Computed values

According to r2SCAN, K4O5W in I4 has an effective mass of electrons of 0.79 mₑ.

According to PET-MAD-S 1.6 (machine-learned potential), CuIn3 in Pm-3m has a structural energy difference relative to the P3m1 form of 86.76 meV/atom.